Relaxed structures from a DFT study of these cases:
- an O vacancy with added 2 F near the interface of SiO2 on GaN(1-100)
- an O vacancy near the interface of SiO2 on GaN(1-100)

They can include metastable forms and reference structures, such as a clean host or a free molecule. Learned potentials proposed many of the starting structures, and made any amorphous part.

A periodic cell (F2Ga80H4N80O69Si35), relaxed in r2SCAN:
270
Lattice="12.7344 0 0 0 10.3688 0 -0.7418 0.9081 25.2844" pbc="T T T"
N 10.901 4.734 0.39
Ga 10.916 2.761 0.569
Ga 10.941 7.967 0.625
Ga 1.394 8.073 0.641
N 10.863 9.921 0.629
N 1.481 10.062 0.596
Ga 1.414 2.826 0.667
N 7.718 4.639 0.695
N 1.408 4.777 0.656
N 4.59 4.871 0.673
Ga 7.743 8.046 0.661
Ga 4.606 2.913 0.799
Ga 4.557 8.099 0.816
N 4.635 10.048 0.812
Ga 7.742 2.725 0.921
N 7.711 10.014 0.876
Ga 12.488 5.449 1.449
Ga 12.53 0.267 1.478
N 12.52 2.215 1.549
Ga 9.348 5.39 1.523
Ga 2.969 5.507 1.601
N 9.346 7.337 1.585
N 12.54 7.398 1.58
Ga 9.357 0.239 1.698
Ga 2.999 0.312 1.682
N 9.417 2.182 1.697
N 2.99 2.26 1.665
Ga 6.188 5.456 1.667
N 2.927 7.447 1.675
N 6.175 7.398 1.667
Ga 6.164 0.293 1.817
N 6.128 2.229 1.815
N 12.505 4.8 3.322
N 12.53 9.989 3.349
Ga 12.513 2.841 3.39
N 2.968 4.824 3.428
N 9.351 4.79 3.388
Ga 9.352 7.989 3.42
Ga 12.524 8.025 3.405
Ga 9.377 2.841 3.492
Ga 2.968 2.872 3.486
N 6.16 4.816 3.491
Ga 2.942 8.045 3.495
Ga 6.167 8.02 3.501
N 9.355 9.945 3.493
N 2.97 10 3.482
Ga 6.157 2.868 3.591
N 6.155 9.967 3.587
Ga 10.964 0.238 4.349
Ga 1.351 0.263 4.346
Ga 1.345 5.441 4.318
Ga 10.944 5.432 4.314
N 10.947 7.379 4.344
Ga 7.779 0.243 4.423
Ga 4.545 0.262 4.434
N 1.356 2.217 4.352
N 4.541 2.214 4.431
N 7.785 2.199 4.419
N 10.964 2.192 4.38
Ga 7.78 5.436 4.367
Ga 4.548 5.456 4.383
N 1.349 7.391 4.378
N 4.546 7.399 4.388
N 7.775 7.378 4.375
Ga 1.355 2.838 6.19
Ga 4.549 2.845 6.247
Ga 7.771 2.836 6.242
Ga 10.935 2.833 6.205
N 1.351 4.791 6.164
N 4.555 4.796 6.214
N 7.768 4.785 6.199
N 10.925 4.785 6.16
Ga 1.355 8.02 6.209
Ga 4.547 8.02 6.226
Ga 7.77 8.017 6.206
Ga 10.938 8.014 6.179
N 1.357 9.976 6.18
N 4.543 9.971 6.244
N 7.765 9.966 6.238
N 10.944 9.967 6.185
N 2.944 2.192 7.112
N 6.164 2.195 7.125
N 12.511 2.189 7.121
Ga 2.941 5.432 7.099
Ga 6.171 5.428 7.106
Ga 9.355 5.422 7.123
Ga 12.498 5.425 7.105
N 2.943 7.379 7.126
N 6.166 7.374 7.083
N 9.364 7.372 7.116
N 12.504 7.373 7.125
Ga 2.938 10.605 7.126
Ga 6.154 10.61 7.117
Ga 9.364 10.606 7.126
Ga 12.518 10.606 7.122
N 9.356 2.191 7.157
Ga -0.244 2.82 8.945
Ga 2.947 2.828 8.933
N -0.259 4.77 8.944
N 2.938 4.783 8.934
N 6.181 4.775 8.94
Ga 6.166 8.012 8.909
Ga 9.366 8.009 8.947
N 2.938 9.948 8.947
N 6.153 9.962 8.931
Ga 6.165 2.829 8.952
Ga 9.337 2.826 8.996
N 9.345 4.772 8.963
Ga -0.233 8.009 8.964
Ga 2.936 7.995 8.982
N -0.228 9.96 8.95
N 9.351 9.964 8.954
N 1.354 2.15 9.815
N 4.558 2.164 9.814
Ga 1.326 5.443 9.832
Ga 4.571 5.433 9.794
N 7.765 7.347 9.802
N 4.589 7.372 9.795
Ga 4.543 10.575 9.835
Ga 7.737 10.614 9.834
N 7.732 2.201 9.926
N 10.923 2.185 9.925
Ga 7.765 5.398 9.898
Ga 10.908 5.401 9.928
N 1.318 7.381 9.902
N 10.932 7.353 9.918
Ga 1.363 10.557 9.894
Ga 10.935 10.593 9.888
Ga 1.326 2.811 11.59
Ga 4.568 2.797 11.612
N 1.301 4.748 11.649
N 4.583 4.729 11.607
Ga 7.769 8.018 11.586
N 7.722 9.966 11.63
Ga 4.546 8.001 11.659
N 1.365 9.935 11.733
N 10.934 9.93 11.702
N 4.533 9.96 11.65
Ga 7.708 2.825 11.784
Ga 10.921 2.829 11.76
N 7.775 4.763 11.763
N 10.878 4.775 11.791
Ga 1.381 7.982 11.831
Ga 10.944 7.978 11.752
Ga 2.96 5.464 12.301
N 3.003 7.266 12.383
N 2.936 2.231 12.485
N 6.223 7.335 12.502
N -0.188 2.114 12.622
N 9.321 2.126 12.628
Ga 6.129 5.387 12.593
N 9.299 7.39 12.617
Ga 6.125 10.536 12.597
Ga 9.313 10.557 12.572
N 6.084 2.134 12.721
Ga -0.234 5.37 12.704
Ga -0.223 10.499 12.69
Ga 2.97 10.533 12.675
Ga 9.312 5.413 12.817
N -0.256 7.309 12.877
H 9.342 2.405 13.611
Si 2.88 2.785 14.101
F 2.839 4.449 14.064
Si 6.312 7.976 14.138
O 6.075 9.553 14.122
Si -0.002 2.768 14.231
O -0.191 4.353 14.225
O 6.01 4.441 14.151
Si 9.188 8.144 14.224
O 9.153 9.742 14.168
H 3.048 10.389 14.195
Si 5.784 2.872 14.314
O -0.27 9.587 14.278
Si 12.148 8.032 14.517
O 9.342 4.96 14.609
O 5.079 7.115 14.743
F 2.481 8.136 14.712
O 1.501 2.382 14.787
O 4.259 2.505 14.823
O 7.758 7.582 14.808
O 10.581 7.696 14.905
O 11.668 1.929 15.098
O 6.625 2.17 15.466
Si 3.76 7.636 15.481
O 0.132 7.361 15.812
Si 9.299 4.679 16.2
O 4.275 8.96 16.241
O 3.246 6.393 16.355
Si 11.371 2.299 16.643
O 10.366 3.534 16.62
O 7.862 4.085 16.668
Si 7.263 2.61 16.881
O 8.323 1.423 17.056
O 9.59 5.891 17.237
O 0.031 2.749 17.321
Si 0.139 7.584 17.427
O 10.811 1.019 17.467
O 0.539 9.139 17.652
Si 4.063 9.248 17.795
Si 2.88 6.469 17.93
O 2.89 10.354 17.953
O 1.274 6.607 18.074
Si 9.365 1.067 18.206
O 6.328 2.633 18.189
O 11.484 7.318 18.198
O 3.639 7.812 18.45
O 5.421 9.723 18.494
O 3.484 5.161 18.632
Si 10.104 6.573 18.608
Si 1.463 10.002 18.649
Si 0.406 2.512 18.876
O 8.938 10.079 18.905
O 0.719 0.958 19.135
O 8.93 7.562 19.121
O 1.674 3.403 19.204
O 9.394 2.273 19.293
O 4.182 2.722 19.522
Si 3.115 3.916 19.602
Si 5.769 2.478 19.692
O 11.922 2.993 19.802
O 10.402 5.63 19.917
Si 8.596 8.902 19.944
O 1.822 9.091 19.909
Si 5.711 9.84 20.09
O 6.037 1.03 20.355
Si 10.547 2.435 20.427
O 7.038 8.966 20.415
O 6.436 3.515 20.736
O 4.367 9.386 20.896
O 10.857 0.948 20.959
O 3.099 7.076 20.984
Si 2.899 8.673 21.023
O 3.109 4.454 21.117
O 8.125 5.463 21.165
O 9.548 9.045 21.247
Si 9.719 5.135 21.311
O 5.384 5.844 21.275
O 9.991 3.539 21.463
Si 6.666 4.876 21.557
Si 3.795 5.802 21.651
O -0.619 9.013 21.781
Si 10.777 9.94 21.808
O 2.091 9.047 22.349
O 10.338 5.797 22.688
Si 0.582 9.273 22.865
O 0.344 10.874 23.129
O 6.694 4.725 23.174
O 3.441 5.787 23.232
O 10.575 10.457 23.317
O 2.652 0.944 23.826
O 8.236 11.071 23.797
O 8.266 6.646 23.941
O 5.446 11.113 23.864
Si 9.874 6.503 24.083
O 5.625 6.86 24.14
O 0.464 8.415 24.22
Si 9.766 1.069 24.271
Si 1.117 1.318 24.258
O 10.111 2.634 24.338
O 0.792 2.878 24.349
Si 6.897 5.897 24.259
O 10.43 7.966 24.339
Si 4.043 6.661 24.428
H 7.036 8.774 24.435
Si 6.884 1.203 24.519
Si 4.053 1.344 24.487
O 4.107 2.94 24.537
O 3.475 8.139 24.543
O 6.987 2.775 24.637
H 0.704 6.035 24.979

A periodic cell (F2Ga80H4N80O69Si35), relaxed in r2SCAN:
270
Lattice="12.7344 0 0 0 10.3688 0 -0.7418 0.9081 25.2844" pbc="T T T"
N 10.888 4.694 0.419
Ga 10.907 2.72 0.593
N 4.57 4.842 0.627
Ga 1.394 8.042 0.611
N 1.465 10.033 0.602
Ga 1.405 2.794 0.688
N 7.705 4.608 0.692
N 1.395 4.747 0.671
Ga 10.934 7.929 0.655
Ga 7.739 8.015 0.693
N 10.852 9.882 0.655
Ga 4.594 2.885 0.805
Ga 4.552 8.062 0.809
N 4.624 10.016 0.828
Ga 7.733 2.698 0.948
N 7.7 9.985 0.902
Ga 12.522 0.235 1.499
Ga 9.332 5.358 1.545
Ga 12.48 5.42 1.472
N 12.513 2.185 1.576
Ga 2.967 5.48 1.598
N 9.34 7.307 1.627
N 12.55 7.372 1.591
Ga 9.348 0.208 1.727
Ga 2.987 0.282 1.694
N 2.984 2.233 1.686
N 9.407 2.152 1.727
Ga 6.168 5.426 1.653
N 2.922 7.422 1.677
N 6.161 7.369 1.687
Ga 6.151 0.266 1.839
N 6.113 2.205 1.836
Ga 12.513 2.821 3.417
N 2.974 4.809 3.438
N 9.346 4.772 3.42
N 12.506 4.783 3.351
Ga 12.534 8.004 3.427
N 12.532 9.969 3.377
Ga 9.375 2.82 3.523
Ga 2.97 2.854 3.506
N 6.154 4.801 3.495
Ga 2.944 8.024 3.506
Ga 6.161 7.998 3.525
Ga 9.352 7.968 3.467
N 9.353 9.926 3.529
N 2.97 9.982 3.502
Ga 6.153 2.852 3.61
N 6.153 9.948 3.612
Ga 1.354 5.427 4.343
Ga 10.946 5.417 4.347
Ga 1.356 0.248 4.373
Ga 10.967 0.221 4.381
N 1.36 2.204 4.382
N 10.965 2.178 4.413
Ga 4.55 5.443 4.404
Ga 7.769 5.421 4.397
N 1.358 7.378 4.417
N 4.543 7.388 4.428
N 7.764 7.365 4.423
N 10.959 7.367 4.389
Ga 4.544 0.248 4.459
Ga 7.774 0.228 4.457
N 4.54 2.202 4.461
N 7.778 2.187 4.452
Ga 1.367 2.834 6.222
Ga 10.947 2.829 6.239
N 1.368 4.79 6.196
N 4.563 4.796 6.243
N 7.761 4.787 6.243
N 10.938 4.785 6.199
Ga 10.96 8.007 6.233
N 1.374 9.972 6.215
N 10.957 9.961 6.223
Ga 4.558 2.844 6.277
Ga 7.773 2.834 6.277
Ga 1.375 8.016 6.253
Ga 4.55 8.018 6.27
Ga 7.762 8.01 6.26
N 4.553 9.969 6.275
N 7.764 9.963 6.279
N 2.956 2.194 7.15
Ga 2.956 5.433 7.142
Ga 12.518 5.424 7.148
N -0.21 2.188 7.16
N 6.167 2.199 7.171
N 9.365 2.195 7.188
Ga 6.162 5.43 7.166
Ga 9.361 5.422 7.161
N -0.195 7.376 7.203
N 2.957 7.385 7.207
N 6.152 7.38 7.172
N 9.369 7.373 7.153
Ga -0.201 10.602 7.158
Ga 2.954 10.608 7.162
Ga 6.157 10.61 7.164
Ga 9.371 10.607 7.158
Ga -0.218 2.834 8.986
Ga 2.967 2.84 8.969
Ga 6.175 2.849 8.998
Ga 9.36 2.842 9.028
N -0.224 4.788 8.987
N 2.962 4.794 8.974
N 6.16 4.801 9.015
N 9.357 4.79 9.005
Ga 6.149 8.02 9.009
Ga 9.378 8.019 8.982
N -0.198 9.958 8.989
N 2.97 9.965 8.991
N 6.153 9.973 8.988
N 9.365 9.976 8.988
Ga -0.178 8.008 9.058
Ga 2.963 8.018 9.066
N 1.382 2.159 9.856
N 4.572 2.199 9.879
Ga 1.366 5.432 9.907
Ga 4.546 5.445 9.914
Ga 7.77 5.415 9.941
N 7.772 7.367 9.858
N 10.952 7.369 9.941
Ga 1.387 10.57 9.923
Ga 4.559 10.605 9.905
Ga 7.752 10.631 9.87
Ga 10.956 10.617 9.911
N 7.753 2.218 9.951
N 10.947 2.208 9.958
Ga 10.938 5.414 9.974
N 4.561 7.396 9.989
N 1.407 7.382 10.085
Ga 1.381 2.835 11.633
Ga 7.793 8.043 11.643
Ga 4.573 2.881 11.668
N 1.354 4.761 11.691
N 4.503 4.836 11.748
N 1.404 9.927 11.749
N 4.553 9.974 11.726
N 7.741 9.99 11.669
N 10.955 9.959 11.719
Ga 7.744 2.854 11.805
Ga 10.97 2.876 11.804
N 7.774 4.792 11.801
N 10.927 4.816 11.824
Ga 4.61 8.037 11.849
Ga 10.953 8.008 11.762
Ga 1.393 8.013 12.016
N 2.976 2.217 12.528
N -0.131 2.103 12.626
N 6.28 7.353 12.622
Ga 6.16 10.562 12.65
Ga 9.344 10.603 12.588
N 6.119 2.154 12.711
N 9.358 2.167 12.655
Ga 6.14 5.396 12.677
Ga 2.854 5.505 12.689
N 9.326 7.436 12.653
Ga -0.196 10.517 12.691
Ga 2.976 10.569 12.698
Ga 9.351 5.452 12.811
Ga -0.147 5.375 12.87
N -0.283 7.356 12.869
N 3.178 7.438 13.106
H 9.364 2.438 13.642
F 1.432 5.781 13.993
Si 2.983 2.67 14.178
F 3.246 4.29 14.207
O 5.967 4.401 14.201
O 6.104 9.577 14.187
O 9.204 9.801 14.189
H 2.864 10.375 14.209
Si 0 2.713 14.259
Si 5.833 2.818 14.324
O 12.204 4.204 14.255
Si 6.407 8.008 14.261
Si 9.245 8.203 14.257
O -0.151 9.598 14.271
Si 12.176 8.068 14.504
O 9.251 5.115 14.602
O 4.364 2.238 14.849
O 1.54 2.492 14.822
Si 3.677 7.496 14.9
O 7.854 7.663 14.917
O 10.627 7.765 14.943
O 5.261 7.118 14.967
O 11.814 1.72 15.122
O 6.801 2.186 15.413
O 3.682 8.93 15.696
O 0.174 7.365 15.755
O 2.993 6.402 15.879
Si 9.277 4.663 16.14
O 10.145 3.304 16.259
Si 11.261 2.21 16.551
O 7.825 4.191 16.681
Si 7.218 2.72 16.885
O 10.678 0.931 17.337
O 8.112 1.471 17.323
O 9.779 5.709 17.268
Si 3.908 9.186 17.301
O -0.266 2.878 17.38
Si 0.131 7.565 17.369
Si 2.846 6.413 17.506
O 0.442 9.143 17.553
O 2.816 10.332 17.656
O 1.289 6.568 17.919
O 6.099 2.924 18.018
O 3.634 7.742 17.998
O 5.307 9.641 18.003
Si 9.341 1.068 18.237
O 3.485 5.111 18.22
O 11.525 7.272 18.209
Si 1.438 10.019 18.454
Si 10.169 6.495 18.622
Si 0.363 2.558 18.83
O 0.751 1.004 18.94
O 9.048 10.043 18.914
O 1.633 3.489 18.976
O 8.968 7.492 19.065
O 9.55 2.297 19.273
Si 3.071 4.022 19.363
Si 5.68 2.541 19.527
O 4.086 2.78 19.498
Si 5.649 9.834 19.607
O 1.825 9.089 19.694
O 6.049 1.011 19.858
Si 8.569 8.842 19.854
O 12.051 2.92 19.992
O 10.444 5.591 19.962
O 6.949 8.94 20.043
Si 10.617 2.387 20.491
O 4.327 9.54 20.523
O 6.401 3.426 20.689
O 3.018 4.678 20.832
Si 2.911 8.785 20.831
O 3.267 7.227 20.874
O 10.806 0.874 20.992
O 8.139 5.357 21.147
O 5.416 5.788 21.203
O 9.433 8.986 21.241
Si 9.736 5.074 21.336
O 10.022 3.483 21.512
Si 6.663 4.79 21.517
Si 3.818 5.883 21.518
O 12.067 8.973 21.78
Si 10.694 9.856 21.815
O 2.073 9.141 22.158
O 10.336 5.75 22.715
Si 0.589 9.285 22.795
O 6.68 4.672 23.143
O 3.445 5.818 23.104
O 0.315 10.874 23.114
O 10.525 10.374 23.335
O 2.632 0.896 23.845
O 8.216 11.045 23.823
O 8.261 6.593 23.942
O 5.433 11.083 23.887
Si 9.867 6.454 24.107
O 5.62 6.81 24.114
Si 6.887 5.84 24.239
O 0.55 8.426 24.161
Si 9.753 1.018 24.291
Si 1.096 1.29 24.261
O 10.113 2.581 24.365
O 0.788 2.854 24.368
Si 4.029 6.631 24.363
O 10.436 7.912 24.375
Si 6.867 1.177 24.545
Si 4.034 1.308 24.503
O 4.081 2.904 24.545
O 3.481 8.117 24.521
H 7.04 8.721 24.47
O 6.968 2.75 24.663
H 0.686 5.994 24.989

A periodic cell (F2Ga80H4N80O69Si35, charge +1, net moment 1 μB), relaxed in r2SCAN:
270
Lattice="12.7344 0 0 0 10.3688 0 -0.7418 0.9081 25.2844" pbc="T T T"
N 10.896 4.733 0.386
Ga 10.91 2.761 0.562
Ga 10.936 7.968 0.62
Ga 1.389 8.074 0.63
N 10.857 9.921 0.627
N 1.475 10.062 0.591
Ga 1.409 2.826 0.66
N 7.713 4.64 0.692
N 1.403 4.778 0.652
N 4.585 4.872 0.671
Ga 7.738 8.046 0.657
Ga 4.6 2.914 0.792
Ga 4.553 8.101 0.808
N 4.629 10.049 0.809
Ga 7.736 2.725 0.915
N 7.705 10.014 0.874
Ga 12.481 5.45 1.438
Ga 12.524 0.268 1.469
N 12.515 2.216 1.546
Ga 9.343 5.391 1.514
Ga 2.964 5.508 1.593
N 9.341 7.337 1.585
N 12.536 7.399 1.577
Ga 9.351 0.239 1.693
Ga 2.994 0.313 1.674
N 9.411 2.182 1.694
N 2.985 2.26 1.662
Ga 6.183 5.456 1.659
N 2.921 7.448 1.671
N 6.169 7.399 1.665
Ga 6.159 0.294 1.811
N 6.122 2.23 1.812
N 12.5 4.802 3.32
N 12.525 9.99 3.348
Ga 12.508 2.843 3.382
N 2.964 4.827 3.426
N 9.346 4.792 3.386
Ga 9.347 7.991 3.415
Ga 12.52 8.027 3.397
Ga 9.372 2.842 3.485
Ga 2.964 2.874 3.478
N 6.156 4.818 3.489
Ga 2.938 8.047 3.486
Ga 6.163 8.022 3.494
N 9.35 9.947 3.493
N 2.966 10.003 3.48
Ga 6.153 2.87 3.583
N 6.151 9.968 3.586
Ga 10.959 0.24 4.342
Ga 1.347 0.267 4.336
N 1.352 2.22 4.35
Ga 1.341 5.444 4.307
Ga 10.939 5.434 4.304
N 10.943 7.381 4.346
Ga 7.774 0.245 4.417
Ga 4.541 0.265 4.425
N 4.537 2.217 4.43
N 7.78 2.201 4.42
N 10.959 2.194 4.378
Ga 7.776 5.438 4.359
Ga 4.545 5.458 4.373
N 1.345 7.393 4.377
N 4.542 7.402 4.388
N 7.769 7.38 4.38
Ga 1.351 2.843 6.18
Ga 4.547 2.85 6.239
Ga 7.767 2.839 6.235
Ga 10.929 2.837 6.196
N 1.348 4.796 6.163
N 4.553 4.801 6.214
N 7.764 4.79 6.2
N 10.92 4.789 6.159
Ga 1.352 8.026 6.198
Ga 4.546 8.027 6.216
Ga 7.765 8.021 6.202
Ga 10.932 8.019 6.173
N 1.356 9.981 6.18
N 4.542 9.976 6.244
N 7.759 9.97 6.242
N 10.938 9.971 6.186
N 2.941 2.199 7.112
N 6.16 2.2 7.129
N 12.507 2.194 7.119
Ga 2.939 5.436 7.084
Ga 6.168 5.431 7.097
Ga 9.351 5.426 7.116
Ga 12.493 5.428 7.091
N 2.942 7.384 7.128
N 6.158 7.379 7.096
N 9.358 7.377 7.122
N 12.505 7.377 7.128
Ga 2.937 10.614 7.113
Ga 6.151 10.615 7.114
Ga 9.358 10.611 7.122
Ga 12.513 10.612 7.11
N 9.352 2.196 7.159
Ga -0.252 2.826 8.934
Ga 2.945 2.835 8.923
Ga 6.167 2.835 8.947
N 2.938 4.793 8.934
N 6.179 4.784 8.943
N 12.469 4.778 8.94
Ga 6.17 8.021 8.909
Ga 9.36 8.018 8.944
N -0.23 9.965 8.948
N 2.94 9.961 8.948
N 6.148 9.968 8.941
Ga 9.333 2.832 8.99
N 9.34 4.78 8.965
Ga -0.242 8.019 8.95
Ga 2.937 8.015 8.961
N 9.344 9.972 8.96
N 1.351 2.164 9.812
N 4.555 2.177 9.82
Ga 1.318 5.437 9.809
Ga 4.572 5.429 9.781
N 4.574 7.378 9.822
N 7.758 7.357 9.821
Ga 4.542 10.593 9.832
Ga 7.734 10.622 9.841
N 7.729 2.208 9.933
N 10.921 2.195 9.925
Ga 7.764 5.406 9.897
Ga 10.902 5.41 9.92
N 1.33 7.383 9.906
N 10.934 7.363 9.919
Ga 1.359 10.577 9.873
Ga 10.932 10.604 9.881
Ga 1.315 2.808 11.585
Ga 4.574 2.796 11.615
N 4.584 4.742 11.609
N 1.293 4.757 11.641
Ga 7.779 8.029 11.603
Ga 4.632 8.056 11.639
N 7.718 9.976 11.646
Ga 10.932 7.994 11.744
N 10.935 9.944 11.702
N 1.358 9.957 11.719
N 4.536 9.983 11.667
Ga 7.709 2.836 11.785
Ga 10.915 2.841 11.754
N 7.772 4.776 11.768
N 10.875 4.788 11.786
Ga 1.288 8.029 11.775
N 2.987 7.257 12.23
Ga 2.95 5.375 12.298
N 2.931 2.244 12.494
N 6.221 7.346 12.544
N -0.191 2.134 12.625
N 9.319 2.141 12.631
Ga 6.141 5.391 12.603
N 9.309 7.401 12.627
Ga 6.136 10.555 12.627
Ga 9.316 10.575 12.576
N 6.08 2.147 12.728
Ga -0.249 5.378 12.7
Ga -0.232 10.528 12.689
Ga 2.957 10.551 12.677
Ga 9.314 5.42 12.823
N -0.241 7.322 12.864
H 9.344 2.421 13.615
Si 2.874 2.79 14.114
F 2.845 4.478 14.059
O 6.066 9.556 14.148
Si -0.012 2.787 14.239
O -0.183 4.375 14.223
O 5.976 4.454 14.155
Si 6.354 7.989 14.187
Si 9.228 8.163 14.234
O 9.188 9.76 14.174
H 2.992 10.335 14.192
Si 5.777 2.882 14.324
O -0.217 9.601 14.265
F 2.675 7.838 14.411
Si 12.185 8.053 14.516
O 9.345 4.964 14.603
O 1.494 2.407 14.796
O 4.25 2.513 14.832
O 7.807 7.607 14.828
O 5.192 7.093 14.872
O 10.625 7.71 14.9
O 11.661 1.938 15.092
O 6.62 2.17 15.461
Si 3.8 7.556 15.5
O 0.199 7.385 15.79
Si 9.295 4.677 16.198
O 4.071 8.975 16.189
O 3.221 6.347 16.36
Si 11.36 2.291 16.646
O 10.362 3.532 16.612
O 7.853 4.086 16.645
Si 7.251 2.617 16.884
O 8.296 1.421 17.064
O 9.578 5.89 17.227
O 0.022 2.724 17.326
O 10.787 1.008 17.449
Si 0.141 7.586 17.421
O 0.521 9.145 17.642
Si 4.004 9.251 17.773
Si 2.864 6.448 17.945
O 2.858 10.37 17.986
O 1.262 6.6 18.073
Si 9.348 1.063 18.206
O 6.298 2.67 18.173
O 11.477 7.303 18.158
O 3.633 7.799 18.421
O 5.397 9.703 18.418
O 3.47 5.146 18.646
Si 10.1 6.566 18.6
Si 1.428 9.996 18.668
Si 0.387 2.501 18.889
O 8.931 10.073 18.899
O 8.933 7.561 19.108
O 0.68 0.944 19.166
O 1.663 3.383 19.203
O 9.383 2.275 19.284
O 4.169 2.711 19.538
Si 3.098 3.899 19.618
Si 5.76 2.476 19.683
O 11.902 2.996 19.803
O 10.398 5.627 19.908
Si 8.583 8.894 19.934
O 1.789 9.043 19.892
Si 5.693 9.823 20.023
O 6.041 1.008 20.288
Si 10.528 2.434 20.429
O 7.012 8.943 20.361
O 6.435 3.49 20.743
O 4.343 9.386 20.827
O 10.833 0.946 20.956
O 3.098 7.068 20.977
Si 2.884 8.663 21.006
O 3.081 4.446 21.128
O 8.113 5.459 21.149
O 9.522 9.044 21.246
Si 9.707 5.136 21.303
O 5.369 5.817 21.269
O 9.972 3.539 21.461
Si 6.66 4.862 21.553
Si 3.783 5.79 21.653
O -0.632 9.015 21.773
Si 10.758 9.936 21.805
O 2.085 9.058 22.33
O 10.325 5.8 22.678
Si 0.574 9.276 22.853
O 0.336 10.877 23.121
O 6.697 4.723 23.17
O 3.429 5.786 23.233
O 10.567 10.452 23.316
O 2.645 0.942 23.823
O 8.23 11.069 23.795
O 8.26 6.653 23.942
O 5.44 11.111 23.861
Si 9.868 6.503 24.076
O 5.618 6.857 24.134
O 0.464 8.418 24.209
Si 9.76 1.067 24.267
Si 1.11 1.319 24.25
O 10.107 2.632 24.335
O 0.786 2.879 24.345
Si 6.893 5.898 24.253
O 10.431 7.963 24.337
Si 4.036 6.662 24.423
H 7.029 8.771 24.432
Si 6.877 1.201 24.514
Si 4.046 1.344 24.481
O 4.102 2.94 24.532
O 3.469 8.14 24.538
O 6.98 2.774 24.634
H 0.699 6.035 24.974
